Si3H8 adsorbed on Si-terminated MnP-type RhSi(011) (axes b < a < c) precovered with 4.4 PF3 per nm² (slab cell with a surface area of 1.58 nm²) was studied in RPBE//rev-vdW-DF2 (remark: the same calculation in rev-vdW-DF2 missed its lab check on clean surfaces; it may split as it lands; an adsorbed state may be short-lived; it binds differently on the clean surface), where its adsorption energy relative to that on the clean surface (positive = destabilized) equals 0.02 eV.
A Zn atom (bonded to 4 O; 2.41 Å from the defect) at two interstitial H from a split H2 (charge 0; as one H on metal and a hydroxyl; the metals nearest to either H are Zn at 1.6 Å, Zn at 2.4 Å, Zn at 2.4 Å, Zn at 2.5 Å and In at 2.6 Å) in a-InZnO (In:Zn = 1:2) was studied in HSE06 on r2SCAN geometries (remark: such values missed their lab check; a learned potential made the glass), where its ⁶⁷Zn quadrupole coupling C_Q (eQV_zz/h) equals 19.8 MHz.
Within binary-encounter-Bethe (BEB) theory on Hartree-Fock orbitals with an ωB97M-V threshold, gaseous SiEt(NMe2) (name: (dimethylamido)(ethyl)silicon) (remark: this method missed its lab check) is found to have a maximum total EI cross section of 16.8 Å².
Within G0W0@ωB97X-D3(BJ)//ωB97X-D3(BJ), gaseous Rh(PF3)2 (name: bis(trifluorophosphine)rhodium) (remark: not checked against measurements) is found to have a binding energy of occupied level 7, counted from the highest, with levels of like energy grouped of 10.5 eV, a binding energy of occupied level 8, counted from the highest, with levels of like energy grouped of 13.2 eV, a binding energy of occupied level 9, counted from the highest, with levels of like energy grouped of 13.7 eV, a binding energy of occupied level 10, counted from the highest, with levels of like energy grouped of 13.8 eV, a binding energy of occupied level 11, counted from the highest, with levels of like energy grouped of 15.7 eV and a binding energy of occupied level 12, counted from the highest, with levels of like energy grouped of 16.1 eV.
Fe in an interstitial position (Fe_{i}) in WO3 (space group P21/c) was studied in HSE (remark: a lower state may be missing; a less sure level; less sure for a partly filled d or f shell; a charge may not be stable; the host's gap is unsure; this method missed its lab check), where its (4+/3+) charge transition level above the VBM equals 0.53 eV, its (4+/3+) charge transition level below the CBM equals 2.64 eV, its (3+/2+) charge transition level above the VBM equals 2.31 eV, its (3+/2+) charge transition level below the CBM equals 0.85 eV, its (2+/1+) charge transition level above the VBM equals 2.97 eV and its (2+/1+) charge transition level below the CBM equals 0.19 eV.
Within LAK on r2SCAN geometries, a Zn atom (bonded to 4 O; 2.45 Å from the defect) at an O vacancy holding two H (charge +2; as one H on metal and a hydroxyl; the missing O was bonded to 4 Zn; nearest metals Zn at 1.8 Å, Zn at 2.1 Å, Zn at 2.7 Å, Zn at 2.9 Å and Ga at 3.5 Å) in In-Ga-Zn oxide (amorphous, 1:3:6 metal atomic ratio) (remark: such values missed their lab check; a learned potential made the glass) is found to have a ⁶⁷Zn quadrupole coupling C_Q (eQV_zz/h) of 29.2 MHz.
the decomposition of surface-bound CHCCCHCHO to surface-bound CHCCCHCO and hydrogen adatom on Ir(100) was studied in harmonic transition-state theory on optB88-vdW//rev-vdW-DF2 (remark: the same calculation in rev-vdW-DF2 missed its lab check on barriers), where its log10 k_fwd (s⁻¹) at 200 °C equals 7.7, its log10 k_fwd (s⁻¹) at 300 °C equals 8.7, its log10 k_fwd (s⁻¹) at 400 °C equals 9.5 and its log10(k_rev/s⁻¹) at 300 °C, per site at unit coverages equals 4.2.
A Pt substitutional on Al (Pt_{Al}) in wurtzite AlN (space group P63mc) (charge +1, spin 1, about C3v symmetry, nucleus: Al with 4 N at 1.88 to 1.90 Å, 5.39 Å from the atom with the most spin, mean of 3 alike) was studied in r2SCAN on HSE06 geometries (remark: the isotropic part lacks core polarization), where its a_iso(²⁷Al) equals -0.39 MHz and its ²⁷Al dipolar hyperfine coupling b (A∥ = a_iso + 2b) equals 0.17 MHz.
Within r²SCAN, Mn diffusion along the Σ9 (111)/(-1-15)[1-10] asymmetric tilt grain boundary in fcc Cu (remark: this method missed its lab check; metastable, as the host can rebuild around the defect) is found to have an E_segr vs the solute in its ground-state site in bulk Cu (<0 = bound) of -0.26 eV.
the aqueous cleavage of the Si-N bond of Si(NH2)2-NH in the ring Si(NH2)2NH(SiH2NH)3 (a cluster model of silicon nitride) by water (helped by H3PO4) (3 further explicit waters, etchant at 1 mol/L, associative path) was studied in r2SCAN-D4/SMD//B3LYP-D4 (remark: this method missed its lab check; probably overstates the barrier, as another protonated group would leave first; another path, with a much lower barrier, may be taken instead; ωB97M-V's Si-N barriers are far below those from measured etch rates), where its Gibbs free energy of activation ΔG‡ at 25 °C for the greatest climb from the reactants or any previously reached minimum equals 53.8 kJ mol⁻¹ and its log10 of the Eyring rate constant per bond (s⁻¹) at 25 °C and 1 M etchant equals 3.4.
Within GGA-PBEsol, the band of the rock of CH3 bonded to N (mixed with the umbrella of CH3 bonded to Si; the higher in wavenumber of 2 such; one mode per cell) at the reacting site after the step SiMe3(NMe2) → SiMe3* + NMe2* on clean GaAs(110) (1.4 nm² per periodic cell) (remark: the product may have lower forms) is found to have a harmonic vibrational wavenumber ν̃ of 1219 1/cm.
Within HSE, an O vacancy (charge +1; the missing O was bonded to 1 In and 2 Ga; nearest metals Ga at 1.8 Å, Ga at 2.1 Å, In at 2.6 Å, Ga at 3.3 Å and Zn at 3.6 Å) in In-Ga-Zn oxide (amorphous, 3:2:1 metal atomic ratio) (remark: not checked against measurements; a learned potential made the glass; it may ionize in a larger cell) is found to have an excess energy over the mean of the next higher and next lower charge states (positive means never the ground state) of 1.16 eV.